DFT results

When a nearest-neighbor Nb_Hf–Ca_Hf pair in monoclinic hafnium oxide (P21/c) (charge -2, spin 1/2, about C1 symmetry, nucleus: O with 1 Nb at 2.03 Å and 2 Hf at 2.06 to 2.11 Å, 2.03 Å from the atom with the most spin) is calculated with r²SCAN on HSE06 geometries (remark: the sign means little, as η is near 1), the electric quadrupole interaction constant eQV_zz/h of O-17 is 1.50 MHz. When a nearest-neighbor H_i–N_O pair in theta-alumina (charge +1, spin 1/2, on the O site with 3 Al at a mean 1.79 Å, about C1 symmetry, nucleus: O with 3 Al at 1.75 to 1.87 Å, 2.9 Å from the atom with the most spin) is calculated with r²SCAN on HSE06 geometries (remark: this charge is never the stable one), the electric quadrupole interaction constant eQV_zz/h of O-17 is 3.51 MHz and the Voronoi spin population of the atom is 0.024 electrons. We ran r²SCAN on HSE06 geometries on a nearest-neighbor La_Zr–Ga_Zr pair in monoclinic zirconia (P21/c) (charge -1, spin 1/2, about C1 symmetry, nucleus: O with 1 O at 2.12 Å and 3 Zr at 2.14 to 2.18 Å, with the most spin) (remark: this charge is never the stable one) and found that its electric quadrupole interaction constant eQV_zz/h of O-17 is -6.71 MHz and its Voronoi spin population of the atom is 0.484 electrons.